Calculated properties

| crystal | symmetry | system | method | remark | maximum zone-center phonon frequency (no LO-TO splitting) [1/cm] |
|---|---|---|---|---|---|
| W2MoSi6 | C222 | +2.4% biaxial strain in the (100) plane | DFT-PBE | without LO-TO splitting | 392 |